Mg3InN in Pm-3m was studied in DFT-r2SCAN, where its theoretical VBM–CBM gap equals 0.00 eV.

Within DFT-r2SCAN, NiCr2Se4 in Fd-3m is found to have a maximum local moment m_max of 2.86 μ_B, a μ_0M_s of 0.36 T and an absolute value of the spin polarization at E_F of 79 %.

Within DFT-r2SCAN, Ti2InC MAX phase is found to have an equilibrium crystal shape (ECS) elongation of 1.06, an ECS flatness of 1, a Wulff area fraction of the main facet family of 42.2 %, a weighted surface energy γ̄ (Wulff shape) of 1.95 J/m², an energy of formation of a 5 nm nanocrystal of -0.558 eV/atom and a Wulff crystal sphericity of 0.93.

Within DFT-HSE06, CaBiMg28Cr2O32 in Cm (remark: the magnetic order is undecided) is found to have a maximum local moment m_max of 3.03 μ_B, a μ_0M_s of 0.02 T and an energy advantage of parallel spin alignment over the best alternative arrangement of -14 meV per magnetic atom.

Within DFT-PBEsol, the (101) face of ScSnO in P4/nmm is found to have a work function of 4.03 eV.

Cu7Ti10S20 in Cm was studied in r2SCAN+rVV10, where its shear modulus equals 43 GPa and its E-modulus equals 111 GPa.

InZr4Te8 in R-3m was studied in r2SCAN+rVV10, where its bulk modulus K equals 24 GPa.

Within r2SCAN+rVV10, Ag16Hg8Sn7WSe8S24 in Cm is found to have an E_f of -0.27 eV/atom.

CsSrH3 in Pm-3m was studied in DFT-HSE06, where its theoretical minimum direct band gap equals 3.85 eV and its theoretical E_g (with SOC) equals 3.85 eV.

Within r2SCAN0, Ca16MnZr15O48 in P-1 (remark: the magnetic order is undecided) is found to have a magnetic moment per atom of 0.04 μB/atom.

Within DFT-HSE06, KCdI3 in C2/c is found to have a theoretical VBM–CBM gap of 3.55 eV.

A Li_i center in thoreaulite (SnTa2O6) was studied in the study of a defect (r2SCAN, against HSE06's band edges, with one trapped carrier's self-interaction removed), where its defect formation energy for a midgap Fermi level, minimized over the allowed atomic chemical potentials equals 1.07 eV and its interstitial E_f at E_F = E_g/2 (elemental chemical potential) equals -1.31 eV.

The (112) face of ordered InAs0.5P0.5 in P-4m2 was studied in RPBE (remark: on (112), C next to In, H to P), where its RPBE energy barrier for dissociative chemisorption of CH4(g) equals 1.935 eV, its RPBE energy of the CH4 dissociation transition state relative to the gas-phase molecule and clean surface equals 1.93 eV and its RPBE dissociative adsorption energy of CH4 (adjacent fragments) equals 0.49 eV.

Within DFT-r2SCAN, Na7Sr8Mn8CuH48 in Imm2 is found to have a bulk modulus K of 35 GPa.

Within r2SCANh, ordered La3In0.875Ga0.125O6 in Cm is found to have an E_f of -3.25 eV/atom.

BaBi2O4 in C2/m was studied in DFT-r2SCAN, where its mass density equals 6.83 g/cc.